First-principles data

crystal	space group	functional	mobility of holes at 300 K by AMSET [cm²/(V s)]	peak power factor with holes at 300 K by AMSET [μW/(cm K²)]	Seebeck coefficient with 10¹⁹ holes per cm³ at 300 K by AMSET [μV/K]	conductivity with 10¹⁹ holes per cm³ at 300 K by AMSET [S/cm]	peak figure of merit with holes at 300 K for an assumed lattice	mobility of holes at 300 K by AMSET along the second-best axis [cm²/(V s)]
Li2MgSiS4	Pmn21, No. 31	AMSET (r2SCAN's bands fitted to HSE06's, with spin-orbit coupling)	8.4	7.3	417	9	0.19	4